DFT results

A Zn atom (bonded to 4 O; 3.18 Å from the defect) at interstitial H (charge -1; as H on metal; nearest metals Zn at 1.6 Å, Zn at 1.7 Å, Zn at 2.8 Å, Zn at 3.1 Å and Zn at 3.2 Å) in amorphous ternary oxide containing gallium and zinc in a mole ratio of 1 to 5 was studied in HSE06 on r2SCAN geometries (remark: such values missed their lab check; a learned potential made the glass; usually not the lowest form at this charge; includes a lasting rearrangement of the glass), where its ⁶⁷Zn C_Q equals -21.1 MHz.
A Zn atom (bonded to 4 O; 3.59 Å from the defect) at an O vacancy holding one H (charge +1; as H on metal; the missing O was bonded to 3 In; nearest metals In at 2.0 Å, In at 2.0 Å, In at 2.2 Å, Zn at 3.3 Å and In at 3.6 Å) in amorphous ternary oxide containing indium and zinc in a mole ratio of 5 to 1 was studied in DFT-r2SCAN (remark: such values missed their lab check; a learned potential made the glass), where its ⁶⁷Zn C_Q equals 37.6 MHz and its quadrupolar asymmetry equals 0.13.
Within HSE06 on r2SCAN geometries, a Zn atom (bonded to 4 O; to 5 O without the defect; 2.78 Å from the defect) at an O vacancy holding two H (charge 0; as two H on metals; the missing O was bonded to 1 In and 2 Zn; nearest metals Zn at 1.9 Å, In at 2.1 Å, Zn at 2.1 Å, Zn at 2.8 Å and Zn at 3.0 Å) in amorphous oxide with a metal composition of In:Ga:Zn = 5:1:6 (remark: such values missed their lab check; a learned potential made the glass; includes a lasting rearrangement of the glass) is found to have a ⁶⁷Zn C_Q of -24.4 MHz.
A Zn atom (bonded to 5 O at 1.94 to 2.50 Å) in amorphous Ga-Zn oxide (Ga:Zn = 2:1) (defect-free, quenched sample 5) was studied in HSE06 on r2SCAN geometries (remark: such values missed their lab check; a learned potential made the glass), where its ⁶⁷Zn C_Q equals 25.5 MHz.
A Zn atom (neighbours O at 1.84, 1.85 and 1.96 Å; nearest metal Zn at 2.77 Å; 3.69 Å from the defect) at an O vacancy (charge +2; the missing O was bonded to 1 Ga and 3 Zn; nearest metals Ga at 1.8 Å, Zn at 2.0 Å, Zn at 2.3 Å, Zn at 2.5 Å and Ga at 2.9 Å) in amorphous oxide with a metal composition of In:Ga:Zn = 1:1:4 was studied in DFT-r2SCAN (remark: such values missed their lab check; a learned potential made the glass), where its ⁶⁷Zn C_Q equals 55.2 MHz and its quadrupolar asymmetry equals 0.50.
Within HSE06 on r2SCAN geometries, a Zn atom (neighbours O at 1.95, 1.97, 2.06 and 2.08 Å; nearest metal Ga at 3.05 Å; 3.1 Å from the defect) at an O vacancy (charge +2; the missing O was bonded to 1 In, 1 Ga and 1 Zn; nearest metals Ga at 2.0 Å, Zn at 2.3 Å, In at 2.8 Å, Ga at 3.1 Å and Zn at 3.1 Å) in amorphous oxide with a metal composition of In:Ga:Zn = 1:4:1 (remark: such values missed their lab check; a learned potential made the glass; includes a lasting rearrangement of the glass) is found to have a ⁶⁷Zn C_Q of 22.7 MHz and a quadrupolar asymmetry of 0.75.
A Zn atom (bonded to 5 O; to 4 O without the defect; 3.84 Å from the defect) at interstitial H (charge -1; as a hydroxyl; nearest metals In at 2.5 Å, In at 2.6 Å, In at 2.7 Å, In at 2.7 Å and In at 3.0 Å) in amorphous oxide with a metal composition of In:Ga:Zn = 10:1:1 was studied in HSE06 on r2SCAN geometries (remark: such values missed their lab check; a learned potential made the glass; it may ionize in a larger cell; metals trap two of the electrons, and in HSE06 such forms are almost never as stable as charge +1; includes a lasting rearrangement of the glass), where its ⁶⁷Zn C_Q equals -9.9 MHz.
Within HSE06 on r2SCAN geometries, a Zn atom (bonded to 4 O; 3.90 Å from the defect) at an O vacancy holding one H (charge -1; as H on metal; the missing O was bonded to 1 In, 1 Ga and 1 Zn; nearest metals In at 1.8 Å, Zn at 2.1 Å, Ga at 2.3 Å, In at 3.2 Å and In at 3.3 Å) in amorphous oxide with a metal composition of In:Ga:Zn = 2:3:1 (remark: such values missed their lab check; a learned potential made the glass; it may ionize in a larger cell; metals trap two of the electrons, and in HSE06 such forms are almost never as stable as charge +1; includes a lasting rearrangement of the glass; the sign means little, as η is near 1) is found to have a ⁶⁷Zn C_Q of -20.1 MHz.
Within DFT-r2SCAN, a Zn atom (bonded to 4 O; 3.76 Å from the defect) at interstitial H (charge -1; as H on metal; nearest metals Ga at 1.6 Å, In at 2.3 Å, Zn at 2.7 Å, In at 2.8 Å and In at 3.3 Å) in amorphous oxide with a metal composition of In:Ga:Zn = 3:2:1 (remark: such values missed their lab check; a learned potential made the glass; usually not the lowest form at this charge) is found to have a ⁶⁷Zn C_Q of 46.0 MHz and a quadrupolar asymmetry of 0.57.
Within DFT-r2SCAN, a Zn atom (bonded to 4 O at 1.91 to 2.00 Å) in amorphous ternary oxide containing indium and zinc in a mole ratio of 1 to 2 (defect-free, quenched sample 3) (remark: such values missed their lab check; a learned potential made the glass) is found to have a ⁶⁷Zn C_Q of -16.8 MHz and a quadrupolar asymmetry of 0.61.
Within HSE06 on r2SCAN geometries, a Zn atom (bonded to 4 O at 1.95 to 2.12 Å) in amorphous ternary oxide containing gallium and zinc in a mole ratio of 1 to 2 (defect-free, quenched sample 5) (remark: such values missed their lab check; a learned potential made the glass) is found to have a ⁶⁷Zn C_Q of 24.6 MHz.
Within DFT-r2SCAN, a Zn atom (bonded to 4 O; 2.76 Å from the defect) at an O vacancy (charge +2; the missing O was bonded to 2 In and 2 Zn; nearest metals Zn at 2.3 Å, In at 2.3 Å, In at 2.3 Å, Zn at 2.8 Å and Zn at 3.2 Å) in amorphous oxide with a metal composition of In:Ga:Zn = 1:1:2 (remark: such values missed their lab check; a learned potential made the glass) is found to have a ⁶⁷Zn C_Q of 34.3 MHz and a quadrupolar asymmetry of 0.87.
A Zn atom (with a share of the trapped electrons; neighbours O at 2.01, 2.05, 2.06 and 2.29 Å; nearest metal Zn at 2.63 Å; 1.67 Å from the defect) at an O vacancy with one H 2.5 Å away (charge -1; as H on metal; the missing O was bonded to 1 In and 3 Zn; the metals nearest to the vacant site are Zn at 1.5 Å, Zn at 1.7 Å, In at 2.1 Å, Zn at 2.1 Å and Zn at 3.1 Å) in amorphous In-Zn oxide (In:Zn = 1:3) was studied in LAK on r2SCAN geometries (remark: such values missed their lab check; a learned potential made the glass; it may ionize in a larger cell; metals trap two of the electrons, and in HSE06 such forms are almost never as stable as charge +1), where its ⁶⁷Zn C_Q equals -21.4 MHz and its quadrupolar asymmetry equals 0.57.
Within DFT-r2SCAN, a Zn atom (bonded to 4 O at 1.95 to 2.04 Å) in amorphous ternary oxide containing indium and zinc in a mole ratio of 1 to 5 (defect-free, quenched sample 5) (remark: such values missed their lab check; a learned potential made the glass) is found to have a ⁶⁷Zn C_Q of 32.6 MHz and a quadrupolar asymmetry of 0.26.
Within DFT-r2SCAN, a Zn atom (bonded to 4 O; 2.62 Å from the defect) at an O vacancy with one H 2.3 Å away (charge -1; as H on metal; the missing O was bonded to 2 In and 1 Zn; the metals nearest to the vacant site are In at 1.6 Å, In at 1.8 Å, Zn at 2.3 Å, Zn at 2.8 Å and Zn at 3.3 Å) in amorphous oxide with a metal composition of In:Ga:Zn = 2:1:2 (remark: such values missed their lab check; a learned potential made the glass; metals trap two of the electrons, and in HSE06 such forms are almost never as stable as charge +1) is found to have a ⁶⁷Zn C_Q of -14.0 MHz and a quadrupolar asymmetry of 0.58.
Within HSE06 on r2SCAN geometries, a Zn atom (bonded to 4 O; 3.19 Å from the defect) at interstitial H (charge +1; as a hydroxyl; nearest metals Ga at 2.4 Å, Ga at 2.5 Å, Zn at 2.6 Å, Zn at 2.7 Å and Ga at 2.9 Å) in amorphous oxide with a metal composition of In:Ga:Zn = 1:3:6 (remark: such values missed their lab check; a learned potential made the glass) is found to have a ⁶⁷Zn C_Q of 18.8 MHz.
Within HSE06 on r2SCAN geometries, a Zn atom (bonded to 4 O; 2.69 Å from the defect) at interstitial H (charge -1; as a hydroxyl; nearest metals Zn at 2.5 Å, In at 2.6 Å, In at 2.6 Å, Zn at 2.7 Å and In at 2.9 Å) in amorphous ternary oxide containing indium and zinc in a mole ratio of 2 to 1 (remark: such values missed their lab check; a learned potential made the glass; it may ionize in a larger cell; metals trap two of the electrons, and in HSE06 such forms are almost never as stable as charge +1; includes a lasting rearrangement of the glass) is found to have a ⁶⁷Zn C_Q of 23.0 MHz.
Within DFT-r2SCAN, a Zn atom (bonded to 4 O; 3.00 Å from the defect) at interstitial H (charge -1; as H on metal; nearest metals Zn at 1.6 Å, Zn at 1.7 Å, Zn at 2.8 Å, Zn at 2.8 Å and Ga at 3.0 Å) in amorphous oxide with a metal composition of In:Ga:Zn = 2:1:3 (remark: such values missed their lab check; a learned potential made the glass; usually not the lowest form at this charge) is found to have a ⁶⁷Zn C_Q of -18.3 MHz and a quadrupolar asymmetry of 0.82.
A Zn atom (bonded to 4 O; 3.94 Å from the defect) at an O vacancy with one H 2.3 Å away (charge -1; as H on metal; the missing O was bonded to 2 In and 2 Zn; the metals nearest to the vacant site are Zn at 1.6 Å, In at 1.8 Å, Zn at 1.9 Å, In at 2.3 Å and Ga at 3.4 Å) in InGaZnO4 quenched into the amorphous state at 270 K ps⁻¹ was studied in LAK on r2SCAN geometries (remark: such values missed their lab check; a learned potential made the glass; it may ionize in a larger cell; metals trap two of the electrons, and in HSE06 such forms are almost never as stable as charge +1; the sign means little, as η is near 1), where its ⁶⁷Zn C_Q equals -9.6 MHz.
A Zn atom (bonded to 4 O; 3.61 Å from the defect) at interstitial H (charge -1; as H on metal; nearest metals Zn at 1.6 Å, Zn at 1.6 Å, In at 2.9 Å, In at 2.9 Å and In at 3.2 Å) in amorphous ternary oxide containing indium and zinc in a mole ratio of 1 to 1 was studied in HSE06 on r2SCAN geometries (remark: such values missed their lab check; a learned potential made the glass; usually not the lowest form at this charge; includes a lasting rearrangement of the glass; the sign means little, as η is near 1), where its ⁶⁷Zn C_Q equals -23.2 MHz.
Within DFT-r2SCAN, a Zn atom (bonded to 4 O at 1.89 to 2.12 Å) in amorphous In-Ga-Zn oxide (In:Ga:Zn = 5:1:3) (defect-free, quenched sample 5) (remark: such values missed their lab check; a learned potential made the glass; the sign means little, as η is near 1) is found to have a ⁶⁷Zn C_Q of 22.9 MHz and a quadrupolar asymmetry of 0.99.
Within LAK on r2SCAN geometries, a Zn atom (bonded to 4 O; 3.74 Å from the defect) at interstitial H (charge -1; as a hydroxyl; nearest metals Ga at 2.3 Å, Ga at 2.4 Å, Ga at 2.6 Å, Zn at 2.7 Å and Ga at 3.1 Å) in amorphous ternary oxide containing gallium and zinc in a mole ratio of 5 to 1 (remark: such values missed their lab check; a learned potential made the glass; metals trap two of the electrons) is found to have a ⁶⁷Zn C_Q of 36.0 MHz.